Computed values

At the DFT-r2SCAN level, Li2BaMgP2O8 (P-3) shows a V/N of 11 Å^3/atom. At the DFT-r2SCAN level, ordered K0.5Na0.5AlH4 (R-3) shows a volumetric mass density of 1.19 g/cc, a formation energy with respect to competing phases of 21 meV per atom and an energy of cohesion of 2.54 eV/atom. According to HSEsol, Sr2PI (P6_3/mmc) has a V/N of 34 Å^3/atom. At the r2SCAN+U level, Li2FeGeO4 (Pmn21) shows a volumetric mass density of 3.93 g/cc and a formation energy with respect to competing phases of -21 meV per atom. At the DFT-r2SCAN level, MgCoSb (F-43m) shows a volumetric mass density of 6.21 g/cc, a formation energy with respect to competing phases of 199 meV per atom, an energy of cohesion of 3.10 eV/atom and a N(E_F) of 0.90 per eV per atom. At the r2SCAN linear response, Monte Carlo level, MgFeCrO4 (P4122) (transition: Curie) shows a Curie temperature from linear response of 391 K. When MgFeCrO4 (spinel, Fd-3m) is measured, the Curie temperature is 323 K (approximate; very weakly magnetic at room temperature). At the DFT-PBE level, Cu2B2S3 (C2/m) shows an E_form of -0.3 eV/atom. According to DFT-r2SCAN, Co2La2O5 (Pmc2_1) has a volumetric mass density of 6.44 g/cc, a formation energy with respect to competing phases of 65 meV per atom and an energy of cohesion of 6.01 eV/atom. At the DFT-HSE06 level, Li3I2Cl (I-4m2) shows a calculated minimum direct band gap of 5.48 eV. At the DFT-r2SCAN level, IrV5Si2 (P-4m2) shows a magnetization M of 0.0 μB per atom. At the r2SCAN+rVV10 level, Tc2Cs4TeCl10 (I4/mmm) shows a V/N of 32 Å^3/atom. At the DFT-r2SCAN level, Th(SO4)(SeO4) (I-4m2) shows a bulk modulus of 92 GPa.